Computed values

compound & space group & system & method & result \\
\hline
BiSbS3 & Pnma & random alloy & r²SCAN+rVV10 & mixing energy 0.4 meV/atom; interaction parameter 0.004 eV per shared site; density 5.68 g/cm³; volume above Vegard's law 0.2 % \\
YCr$_{0.75}$Mn$_{0.25}$O$_{3}$ & #62 & random substitutional alloy & r²SCAN+U & mixing energy 11.0 meV/atom; interaction parameter 0.294 eV per shared site; net spin moment 0.00 μB/atom; density 5.71 g/cm³; volume above Vegard's law -0.3 % \\
Ni$_{0.375}$Cu$_{0.625}$WO$_{4}$ & #13 & random substitutional alloy & r²SCAN+U & mixing energy 8.0 meV/atom; interaction parameter 0.205 eV per shared site; density 7.88 g/cm³; volume above Vegard's law -0.9 % \\
ZrGe0.75Si0.25 & Pnma & random alloy & r2SCAN & mixing energy 4.4 meV/atom; interaction parameter 0.047 eV per shared site; density 6.85 g/cm³; volume above Vegard's law -0.1 % \\